DFT results

Within r²SCAN, interstitial Br in CoSi [P213] (most stable site, Br next to 3 Co and 3 Si, host Co displaced off the lattice sites) is found to have a nearest Br–Co separation of 2.09 Å, a nearest Br–Si separation of 2.26 Å and a distance from Br to the nearest ideal Co lattice site (vacant) of 0.77 Å.